DFT results

With optB88-vdW, we obtain for a molybdenum-on-scandium substitution (MoSc) (13-fold site) in NSc3Zn (Imma) (with 16.7% molybdenum) a computed ε(lowest unoccupied) − ε(highest occupied) of 0.000 eV.
Calculations on a neutral N vacancy (site 5 of 6) in Ga2B5N6As (Cm) (42-atom cell) with LDA yield a computed ε(lowest unoccupied) − ε(highest occupied) of 0.000 eV.
Calculations on N substituting for O (site 2 of 2) in KH4MnO2Cl3 (P-1) (1 in 8) with r2SCAN yield a computed ε(lowest unoccupied) − ε(highest occupied) of 1.087 eV.
With HSE06, we obtain for an arsenic-on-tellurium substitution (AsTe) in Cd2Mg2Se3Te (R3m) (substituted fraction x = 1/4) a computed ε(lowest unoccupied) − ε(highest occupied) of 0.000 eV.
With HSE06, we obtain for Ag2Cd4ClS7Tl2 (Cm) (closely spaced impurity pair) a computed ε(lowest unoccupied) − ε(highest occupied) of 0.869 eV.
Calculations on a neutral indium-on-yttrium antisite (InY) in In3Te8Y3Zr (R-3m) (30 atoms/cell) with r2SCAN yield a computed ε(lowest unoccupied) − ε(highest occupied) of 0.000 eV.
Calculations on NaCl-type tin telluride with HSE06 (remark: doubtful: the cells may differ in a second way, such as a distortion that only some of them made, so their differences needn't come from the stated change) yield a computed ε(lowest unoccupied) − ε(highest occupied) of 0.107 eV.
Calculations on a neutral O vacancy (next to 3 Mn and 1 Ni) in NiMn2O4 (Imma) (28-atom cell) with BLYP yield a computed ε(lowest unoccupied) − ε(highest occupied) of 0.017 eV.
With r2SCAN+rVV10, we obtain for an iron-on-manganese substitution (FeMn) in MnRhSnTi (F-43m) (substituted fraction x = 1/8) (remark: doubtful: the moment doesn't fit the electron count, so bands are partly filled on this k-mesh) a computed ε(lowest unoccupied) − ε(highest occupied) of 0.000 eV.
Calculations on a titanium-on-scandium substitution (TiSc) in AlO6ScY2 (R-3) (substituted fraction x = 1/4) with GW (G₀W₀@HSE06) yield a computed ε(lowest unoccupied) − ε(highest occupied) of 3.649 eV.
Calculations on a bismuth-on-tellurium substitution (BiTe) in MoS7TeW3 (P3m1) (substituted fraction x = 1/4) with GFN1-xTB (tight binding) (remark: doubtful: it relaxed to a cell whose proportions differ from the given one's by over 8%) yield a computed ε(lowest unoccupied) − ε(highest occupied) of 0.000 eV.
With HSE06, we obtain for an arsenic-on-tellurium substitution (AsTe) (next to 3 Hf) in a sheet of Hf3Te8Ti (substituted fraction x = 1/24) a computed ε(lowest unoccupied) − ε(highest occupied) of 0.000 eV.
Calculations on an erbium-on-scandium substitution (ErSc) in Al4N5Sc (I-4m2) (substituted fraction x = 1/5) with HSE06 yield a computed ε(lowest unoccupied) − ε(highest occupied) of 3.749 eV, a net spin magnetic moment per cell of 3 μ_B and a largest local magnetic moment (spin contribution) of 2.972 μ_B.
Calculations on an antimony-on-tellurium substitution (SbTe) in Cd2Hg2Se3Te (R3m) (substituted fraction x = 1/4) with r2SCAN (remark: doubtful: the moment doesn't fit the electron count, so bands are partly filled on this k-mesh) yield a computed ε(lowest unoccupied) − ε(highest occupied) of 0.000 eV.
With LDA, we obtain for neutral hydrogen at an interstitial site (H_{i}) in GaIn6N7 (R-3) (28 atoms/cell) a computed ε(lowest unoccupied) − ε(highest occupied) of 0.000 eV.
Calculations on Mn substituting for Cu in orthorhombic CuGeO3 (Pmma) (1 in 6) with rVV10 (remark: not the ground state) yield a computed ε(lowest unoccupied) − ε(highest occupied) of 0.000 eV.
Calculations on a gallium-on-nickel substitution (GaNi) in La2NiO6Pt (C2/m) (substituted fraction x = 1/4) with HSE06 (remark: not the ground state; doubtful: the k-mesh, or the interpolation on it, may be too coarse) yield a computed ε(lowest unoccupied) − ε(highest occupied) of 0.164 eV.
Calculations on a mercury-on-copper substitution (HgCu) (site 1 of 2) in enargite-type copper selenophosphate (substituted fraction x = 1/12) with vdW-DF3-opt1 yield a computed ε(lowest unoccupied) − ε(highest occupied) of 0.000 eV.
With PBEsol+SOC, we obtain for an iron-on-silicon substitution (FeSi) in ilmenite-type zinc metasilicate (R-3) (substituted fraction x = 1/8) a computed ε(lowest unoccupied) − ε(highest occupied) of 0.130 eV.
Calculations on a neutral vacancy on the titanium sublattice (VTi) (site 1 of 5) in Ge5NiPt4Ti5 (Cm) (45 atoms/cell) with r2SCAN+rVV10 yield a computed ε(lowest unoccupied) − ε(highest occupied) of 0.000 eV.
With HISS, we obtain for an antimony-on-selenium substitution (SbSe) in CdCu2S2Se2Si (Fmm2) (substituted fraction x = 1/8) a computed ε(lowest unoccupied) − ε(highest occupied) of 0.934 eV, a net spin magnetic moment per cell of 1 μ_B and a largest local magnetic moment (spin contribution) of 0.248 μ_B.
With optB88-vdW, we obtain for Cd2ZnS2Te (P3m1) a computed ε(lowest unoccupied) − ε(highest occupied) of 0.000 eV.
With SOGGA11, we obtain for C substituting for As (site 2 of 3) in In6N2PAs3 (P1) (1 in 6) a computed ε(lowest unoccupied) − ε(highest occupied) of 0.000 eV.
With SCAN0, we obtain for a copper-on-germanium substitution (CuGe) in pyrochlore indium germanate (substituted fraction x = 1/8) a computed ε(lowest unoccupied) − ε(highest occupied) of 1.953 eV, a net spin magnetic moment per cell of 1 μ_B and a largest local magnetic moment (spin contribution) of 0.667 μ_B.
With HSE06, we obtain for a tin-on-phosphorus substitution (Sn_{P}) in tavorite-type FLiO4PV (substituted fraction x = 1/4) a computed ε(lowest unoccupied) − ε(highest occupied) of 2.525 eV, a net spin magnetic moment per cell of 7 μ_B and a largest local magnetic moment (spin contribution) of 1.633 μ_B.
With rVV10, we obtain for an arsenic-on-antimony substitution (AsSb) (site 1 of 3) in SbTe (P-3m1) (substituted fraction x = 1/24) a computed ε(lowest unoccupied) − ε(highest occupied) of 0.000 eV.
Calculations on a zinc-on-aluminum substitution (ZnAl) in AlAs2In3Sb2 (C2) (substituted fraction x = 1/5) with GAM yield a computed ε(lowest unoccupied) − ε(highest occupied) of 0.000 eV.
Calculations on Cu substituting for Mn in MnSnF6 (P-1) (1 in 4) with LDA+U yield a computed ε(lowest unoccupied) − ε(highest occupied) of 1.028 eV.
With HSE06, we obtain for the neutral chlorine self-interstitial (Cl_{i}) in Cl5Cs2IrO (Cmcm) (36 atoms/cell) a computed ε(lowest unoccupied) − ε(highest occupied) of 1.911 eV, a net spin magnetic moment per cell of 7 μ_B and a largest local magnetic moment (spin contribution) of 0.883 μ_B.
With SOGGA, we obtain for a gold-on-cadmium substitution (AuCd) (site 1 of 2) in CdHg2Te3 (Pm) (substituted fraction x = 1/4) a computed ε(lowest unoccupied) − ε(highest occupied) of 0.000 eV.
Calculations on Pb substituting for Ge (site 3 of 3) in K2Cu3Ge5O14 (P-1) (1 in 5) with HSEsol yield a computed ε(lowest unoccupied) − ε(highest occupied) of 2.423 eV, a net spin magnetic moment per cell of 2.994 μ_B and a largest local magnetic moment (spin contribution) of 0.721 μ_B.
With HSE06, we obtain for the neutral arsenic self-interstitial (As_{i}) in AsNb2P2Ta (Imm2) (48 atoms/cell) a computed ε(lowest unoccupied) − ε(highest occupied) of 0.000 eV.